Computed values

r²SCAN run on C2Ge2Si3Sn (space group P3m1), Ge_Sn^×, 32-atom cell (remark: doubtful) finished: electronic density of states near the Fermi level (within about 0.4 eV) = 0.097 states/eV per atom
PBE run on ScGaAlN3 (space group Imm2), neutral Ga-on-Al antisite, 30-atom cell, from the pure elements finished: formation energy = 2.26 eV
WC run on BeCdP4Si2 (space group I-4), Si_Be^×, 32-atom cell (remark: doubtful) finished: calculated largest eigenvalue gap in the neighborhood of the Fermi level = 0.954 eV
LDA run on hcp yttrium (space group P6_3/mmc) finished: calculated bandgap = 0.00 eV [observed: band gap 0 eV (α, a metal, no gap)]
PBEsol run on (11-20)-oriented CdO2Zn surface (space group R3m), 8.4 Å film finished: surface formation energy = 0.74 J/m2
r²SCAN run on (110)-oriented IrLaP surface (space group I4_1md), 7.3 Å film finished: workfunction = 3.39 eV
LDA run on GeSeSnTe (space group R3m), Sb_Te, 1 in 7 (remark: doubtful: it includes the strain energy of another functional's geometry) finished: energy of substitution = 0.57 eV
r²SCAN run on AlCoInNi (space group I4/mmm) finished: calculated bandgap = 0.00 eV
PBEsol run on CsCl-type CsH (space group Pm-3m), (110) surface, 10.9 Å film finished: electron affinity (EA) = 0.72 eV
PBE+D3(BJ) run on Cu2ClI (space group Pmc21) finished: reciprocal of the direction-averaged inverse hole effective mass = 0.562 m₀
PBE run on (010)-oriented Al5InN6 surface (space group C2/m), 8.9 Å film finished: electron affinity (EA) = 4.26 eV
LDA run on CGeSi2 (space group R3m), Si_Ge^× (site 1 of 2), 32-atom cell finished: electronic density of states near the Fermi level (within about 0.4 eV) = 0.200 states/eV per atom